Within r2SCAN+rVV10//rev-vdW-DF2, ZnCl<sub>2</sub> on Cu(111) (remark: the same calculation in rev-vdW-DF2 missed its lab check on binding energies; some starts fell apart, so it may be short-lived) is found to have a harmonic free energy of adsorption at 10 Pa (200 °C) of -0.57 eV, a harmonic free energy of adsorption at 10 Pa (300 °C) of -0.35 eV and a harmonic free energy of adsorption at 10 Pa (400 °C) of -0.13 eV.